Simulation summary

- SrMg8Ir4 [I4/mmm]: r2SCAN ΔE_f -0.32 eV/atom
- Ca2Ag3Zn [Fmmm]: r2SCAN ΔE_f -0.26 eV/atom
- Ba2PdThO6 [Fm-3m]: r2SCAN ΔE_f -2.66 eV/atom
- MnCrGeF6 [Cc]: r2SCAN+U ΔE_f -2.56 eV/atom
- Mg3GaSn2 [Cmmm]: r2SCAN ΔE_f -0.08 eV/atom
- La4InGe [P2_1/m]: r2SCAN ΔE_f -0.59 eV/atom
- HfVInC [P63mc]: r2SCAN ΔE_f -0.57 eV/atom
- Co3FeN4 [I-42m]: r2SCAN ΔE_f 0.07 eV/atom
- Ag2Al5 [C2/m]: r2SCAN ΔE_f 0.00 eV/atom
- CsPo2O6 [Fd-3m]: r2SCAN ΔE_f -1.01 eV/atom
- Cu2C5NH4SCl [Pc]: r2SCAN ΔE_f -0.09 eV/atom
- NaAgSn2Br6 [R3]: r2SCAN+rVV10 ΔE_f -0.91 eV/atom
- SrCuCoF6 [C2]: r2SCAN+U ΔE_f -2.79 eV/atom
- BaLaMnSnO6 [Cm]: r2SCAN+U ΔE_f -2.72 eV/atom
- CaMg6NiO8 [P4/mmm]: r2SCAN+U ΔE_f -2.78 eV/atom
- Ca4ScTa3N8 [R-3m]: r2SCAN ΔE_f -1.56 eV/atom